DFT results

crystal & space group & theory & remark & result \\
\hline
BaCu2O4 & No. 62 & r2SCAN+U & - & formation energy with respect to competing phases 32 meV/atom \\
Cd2AuGaTe4 & No. 82 & r2SCAN+rVV10 & with spin-orbit coupling & formation energy with respect to competing phases 42 meV/atom \\
BeAlAsTe & No. 160 & DFT (r2SCAN) & - & formation energy with respect to competing phases 17 meV/atom \\
Mg5Al6O14 & No. 2 & DFT (r2SCAN) & - & formation energy with respect to competing phases 68 meV/atom; cohesive energy per atom 5.94 eV atom⁻¹ \\
LiMg4Pd4GeSb3 & Pmm2 & r2SCAN+rVV10 & - & formation energy with respect to competing phases 20 meV/atom \\
Ge5P12Se5 & No. 6 & r2SCAN+rVV10 & - & formation energy with respect to competing phases 38 meV/atom \\
Ca2InTeO6 & No. 14 & DFT (r2SCAN) & with spin-orbit coupling & formation energy with respect to competing phases 141 meV/atom \\
Mg5Sn3(CN2)2N6 & No. 166 & DFT (PBEsol) & - & formation energy with respect to competing phases 27 meV/atom \\
Mg3BiSb5 & I212121 & r2SCAN+rVV10 & - & formation energy with respect to competing phases 60 meV/atom \\
SrLaZnTl & No. 216 & DFT (r2SCAN) & - & formation energy with respect to competing phases 49 meV/atom; density of states at the Fermi energy 0.40 per eV per atom \\
GeBr2 & No. 11 & r2SCAN+rVV10 & - & formation energy with respect to competing phases 17 meV/atom \\
InMoS2 & R-3m & r2SCAN+rVV10 & - & formation energy with respect to competing phases 33 meV/atom; density of states at the Fermi energy 0.21 per eV per atom \\